Calculated properties

Calculations on an ordered monolayer of the sulfonic acid C18H38O3S (R-SO3H → RSO3* + H*, R = octadecyl, H* on a surface anion) on pristine (110) surface of rutile GeO2 (1-molecule cell, 2.8 molecules/nm²) with rev-vdW-DF2 (remark: sensitive to the slab's thickness) yield a N_gauche in the tails of 0 per cell, an average number of bonds to the surface of 2 per molecule and a bond length ⟨r(O_mol–Ge_surf)⟩ of 2.02 Å.
With rev-vdW-DF2, we obtain for an ordered monolayer of the carboxylic acid C12H24O3 (R-COOH → RCOO* + H*, R = 11-hydroxyundecyl, H* on a surface anion) on bare rutile SnO2(110) (4.66 molecules per nm², 2 per cell) (remark: sensitive to the slab's thickness; not every molecule is bonded to the surface; protons moved, so the layer isn't quite the equation's product) a N_gauche in the tails of 0 per cell, an average number of bonds to the surface of 1 per molecule and a bond length ⟨r(O_mol–Sn_surf)⟩ of 2.17 Å.
Calculations on an ordered monolayer of the phosphonic acid C10H6F17O3P (R-PO(OH)2 → RPO3H* + ½ H2, R = 1H,1H,2H,2H-perfluorodecyl) on bare Cu(110) substrate (2-molecule cell, 3.72 molecules/nm²) with rev-vdW-DF2 yield a N_gauche in the tails of 0 per cell, an average number of bonds to the surface of 3 per molecule and a bond length ⟨r(O_mol–Cu_surf)⟩ of 2.07 Å.
Calculations on an ordered monolayer of the phosphonic acid C10H6F17O3P (R-PO(OH)2 → RPO3H* + ½ H2, R = 1H,1H,2H,2H-perfluorodecyl) on bare Al(111) substrate (1-molecule cell, 2.9 molecules/nm²) with rev-vdW-DF2 yield a N_gauche in the tails of 0 per cell, an average number of bonds to the surface of 2 per molecule and a bond length ⟨r(O_mol–Al_surf)⟩ of 1.94 Å.
Calculations on an ordered monolayer of the thiol C11H25NS (R-SH → RS* + ½ H2, R = 11-aminoundecyl) on bare Pt(111) substrate (1-molecule cell, 5 molecules/nm²) with rev-vdW-DF2 yield a N_gauche in the tails of 0 per cell, an average number of bonds to the surface of 2 per molecule and a bond length ⟨r(S_mol–Pt_surf)⟩ of 2.33 Å.
With rev-vdW-DF2, we obtain for an ordered monolayer of the aminosilane C22H49NSi (O-H* + R-SiMe2(NMe2) → O-SiMe2R* + HNMe2, R = octadecyl) on hydroxylated wurtzite ZnO(0001), with 5.6 bridging OH per nm² (2.77 molecules per nm², 1 per cell) (remark: the polar slab has an unscreened field) a N_gauche in the tails of 0 per cell, an average number of bonds to the surface of 1 per molecule and a Si(molecule)–O(surface) bond length of 1.65 Å.
Calculations on an ordered monolayer of the sulfonic acid C4H10O3S (R-SO3H → RSO3* + ½ H2, R = butyl) on bare Ag(111) substrate (1-molecule cell, 4.63 molecules/nm²) with rev-vdW-DF2 yield a N_gauche in the tails of 0 per cell, an average number of bonds to the surface of 3 per molecule and a bond length ⟨r(O_mol–Ag_surf)⟩ of 2.31 Å.